At the r²SCAN+rVV10 level, molybdenum trioxide (100) on an InGaP₂(100) [zincblende (110)] substrate shows a work of separation per unit area of 0.436 J/m^2, a shortest distance across the interface of 2.29 Å and an interface dipole of 1.17 eV.
At the r²SCAN+rVV10 level, V₃Ge(100) on a Ca₄Bi₂O(001) substrate (remark: this method failed a lab check: work of separation) shows a work of separation per unit area of 1.97 J/m^2.